Simulation summary

Pt2SnGeSe2 (P21, monoclinic), -4.5% biaxial (001) strain at constant perpendicular cell length; PBEsol; E_strained − E_unstrained 89.74 meV/atom; average of the two in-plane principal stresses (tension taken as positive) -18.24 GPa
TiWAl6 (C2/m, monoclinic), +0.5% axial strain in the [100] direction; EAM (force field) (remark: doubtful: it relaxed to a cell whose proportions differ from the given one's by over 8%); E_strained − E_unstrained 0.071 meV/atom; uniaxial stress (+ tensile, − compressive) 0.262 GPa
Ti2NbVSi4 (Pmmm, orthorhombic), ε_biax = -4.5% in the (010) plane; PET-OMat-S (machine-learned potential); E_strained − E_unstrained 67.05 meV/atom; average of the two in-plane principal stresses (tension taken as positive) -18.54 GPa
Na2UF8 (I4/mmm, tetragonal), ε_biax = +1.2% in the (001) plane; r2SCAN+D3(BJ)+SOC; E_strained − E_unstrained 0.563 meV/atom; average of the two in-plane principal stresses (tension taken as positive) 0.514 GPa